Crystal	Case	Theory	Remark	Result
amorphous oxide with a metal composition of In:Ga:Zn = 1:1:2	interstitial H (charge 0; as H on metal; nearest metals Zn at 1.6 Å, Zn at 2.1 Å, Zn at 2.8 Å, Zn at 3.2 Å and In at 3.3 Å)	r2SCAN meta-GGA	not checked against measurements; a learned potential made the glass; the structure isn't a minimum in HSE06; this form is never the stable one in HSE06	In, Ga and H hyperfine-induced ESR width (SD of the full spectrum about its centre) 13.8 mT; rms EPR linewidth ΔB_rms (whole pattern, In, Ga and H hyperfine structure, top-contributing nucleus left out) 5.0 mT; spin participation number divided by the number of atoms in the cell (N ≈ 160) 0.047
amorphous In-Ga-Zn oxide (In:Ga:Zn = 2:2:1)	interstitial H (charge 0; as H on metal; nearest metals Zn at 1.7 Å, Ga at 1.9 Å, In at 2.9 Å, Ga at 3.1 Å and In at 3.1 Å)	r2SCAN meta-GGA	not checked against measurements; a learned potential made the glass; the structure isn't a minimum in HSE06; this form is never the stable one in HSE06	In, Ga and H hyperfine-induced ESR width (SD of the full spectrum about its centre) 13.2 mT; rms EPR linewidth ΔB_rms (whole pattern, In, Ga and H hyperfine structure, top-contributing nucleus left out) 6.7 mT; spin participation number divided by the number of atoms in the cell (N ≈ 170) 0.052
amorphous oxide of Ga and Zn in the atomic ratio 1:1	O vacancy (charge +1; the missing O was bonded to 2 Ga and 2 Zn; nearest metals Ga at 1.7 Å, Zn at 2.0 Å, Ga at 2.5 Å, Zn at 2.7 Å and Zn at 2.9 Å)	HSE06 on r²SCAN geometries	not checked against measurements; a learned potential made the glass; this form is never the stable one in HSE06	In, Ga and H hyperfine-induced ESR width (SD of the full spectrum about its centre) 76.0 mT; rms EPR linewidth ΔB_rms (whole pattern, In, Ga and H hyperfine structure, top-contributing nucleus left out) 4.4 mT; spin participation number divided by the number of atoms in the cell (N ≈ 160) 0.036
InGaZnO4 in the amorphous phase	O vacancy (charge +1; the missing O was bonded to 1 In, 2 Ga and 1 Zn; nearest metals Ga at 2.0 Å, In at 2.4 Å, Ga at 2.5 Å, Ga at 2.8 Å and Zn at 2.9 Å)	r2SCAN meta-GGA	not checked against measurements; a learned potential made the glass; it may ionize in a larger cell; this form is never the stable one in HSE06	In, Ga and H hyperfine-induced ESR width (SD of the full spectrum about its centre) 95.4 mT; rms EPR linewidth ΔB_rms (whole pattern, In, Ga and H hyperfine structure, top-contributing nucleus left out) 29.6 mT; spin participation number divided by the number of atoms in the cell (N ≈ 170) 0.039
amorphous In-Zn oxide (In:Zn = 1:3)	interstitial H (charge 0; with a neutral H atom or a hole on O)	LAK on r²SCAN geometries	not checked against measurements; a learned potential made the glass; such forms are almost never the stable ones; some sites aren't minima in HSE06; most sites ionize in HSE06	rms width of the whole ESR spectrum from In, Ga and H hyperfine splittings (mean of 11 sites) 14.9 mT; σ of the entire EPR pattern (In, Ga and H hfs), min of 11 sites 9.6 mT; rms width of the whole ESR spectrum from In, Ga and H hyperfine splittings (largest of 11 sites) 20.2 mT; 1σ spread over 11 sites in the rms width of the full EPR spectrum due to In, Ga and H hyperfine splittings 3.1 mT
amorphous In-Ga-Zn oxide (In:Ga:Zn = 1:2:1)	O vacancy (charge +1; the missing O was bonded to 2 Ga and 1 Zn; nearest metals Ga at 1.6 Å, Zn at 2.6 Å, Ga at 2.7 Å, Ga at 2.9 Å and Ga at 3.1 Å)	r2SCAN meta-GGA	not checked against measurements; a learned potential made the glass; this form is never the stable one in HSE06	In, Ga and H hyperfine-induced ESR width (SD of the full spectrum about its centre) 125.7 mT; rms EPR linewidth ΔB_rms (whole pattern, In, Ga and H hyperfine structure, top-contributing nucleus left out) 10.3 mT; spin participation number divided by the number of atoms in the cell (N ≈ 170) 0.025
amorphous oxide with a metal composition of In:Ga:Zn = 5:1:3	O vacancy (charge +1; the missing O was bonded to 1 In, 1 Ga and 1 Zn; nearest metals Ga at 1.6 Å, Zn at 1.7 Å, In at 2.3 Å, Zn at 3.4 Å and In at 3.5 Å)	HSE06 on r²SCAN geometries	not checked against measurements; a learned potential made the glass; it may ionize in a larger cell; this form is never the stable one in HSE06	In, Ga and H hyperfine-induced ESR width (SD of the full spectrum about its centre) 49.8 mT; rms EPR linewidth ΔB_rms (whole pattern, In, Ga and H hyperfine structure, top-contributing nucleus left out) 12.2 mT; spin participation number divided by the number of atoms in the cell (N ≈ 170) 0.044
amorphous In-Ga oxide (In:Ga = 3:1)	O vacancy (charge +1; the missing O was bonded to 1 In and 2 Ga; nearest metals Ga at 1.7 Å, In at 2.1 Å, Ga at 2.4 Å, Ga at 2.7 Å and Ga at 3.5 Å)	r2SCAN meta-GGA	not checked against measurements; a learned potential made the glass; this form is never the stable one in HSE06	In, Ga and H hyperfine-induced ESR width (SD of the full spectrum about its centre) 134.7 mT; rms EPR linewidth ΔB_rms (whole pattern, In, Ga and H hyperfine structure, top-contributing nucleus left out) 51.0 mT; spin participation number divided by the number of atoms in the cell (N ≈ 180) 0.046